compound & space group & system & functional & remark & defect formation energy [eV] \\
\hline
SnGeSSe$_{3}$ & #156 & S$_{Sn}$ (q = 0), supercell size: 24 atoms, reference: pure elements & PET-MAD-S 1.6+D3(BJ) (machine-learned potential) & - & 2.67 \\
TaMoN2 & P-6m2 & neutral Mo-on-Ta antisite, 36-atom cell, from the pure elements & PBE & doubtful: it includes the strain energy of another functional's geometry & 1.13 \\
Ta$_{3}$NbC$_{3}$Si & #71 & Va$_{Si}$ (q = 0), supercell size: 32 atoms, reference: pure elements & r2SCAN & - & -3.15 \\
GaAl$_{3}$P$_{2}$Sb$_{2}$ & #115 & Va$_{Ga}$ (q = 0), supercell size: 32 atoms, reference: pure elements & revTPSS & doubtful: it includes the strain energy of another functional's geometry & 1.82 \\
sulvanite-type Cu3TaS4 & P-43m & neutral Cu-on-Ta antisite, 32-atom cell, from the pure elements & PET-OMat-S (machine-learned potential) & - & 4.91 \\
TaNbO$_{5}$ & #6 & Va$_{Nb}$ (q = 0), supercell size: 28 atoms, reference: pure elements & PBEsol & - & 15.38 \\
Hf$_{3}$ZrO$_{8}$ & #38 & Va$_{O}$ (q = 0) (site 5 of 6), supercell size: 24 atoms, reference: pure elements & PBEsol & - & 6.18 \\
KBBF (KBe$_{2}$BO$_{3}$F$_{2}$) & #155 & Va$_{Be}$ (q = 0), supercell size: 36 atoms, reference: pure elements & PBEsol & doubtful: it includes the strain energy of another functional's geometry & 10.05 \\